Formula & Symmetry & System & Theory & Result & measured \\
\hline
trigonal ZnS & P3m1, trigonal & - & PET-OMat-S (machine-learned potential) & formation energy -0.82 eV per atom & ZnS (phase not stated): formation enthalpy = -206 kJ/mol (298 K) \\
tetragonal C5SnN8 & I-4, tetragonal & at 3 GPa & PBE0@PBE & computed smallest direct gap 2.983 eV & - \\